Task: estimate the SG4 result for Hg(Au) in ZnAuPd2 (P4/mmm, no. 123) (1 out of 8).
Answer: density of states N(E) averaged over approximately E_F ± 0.4 eV 0.276 states/eV per atom

Task: estimate the HSE06 result for HfRu2FeC (P4/mmm).
Answer: density of states N(E) averaged over approximately E_F ± 0.4 eV 0.239 states/eV per atom

Q: What does HSE06 give for Mo3ScCo8 (P1) (close pair)?
A: The density of states N(E) averaged over approximately E_F ± 0.4 eV is 0.501 states/eV per atom, the spin polarization near the Fermi level is 15.35 %, the net spin magnetisation per cell is 29.24 Bohr magnetons and the largest atomic spin magnetic moment is 2.011 Bohr magnetons.

Task: estimate the r2SCAN result for AlHf3N (Cmcm, no. 63).
Answer: density of states N(E) averaged over approximately E_F ± 0.4 eV 0.463 states/eV per atom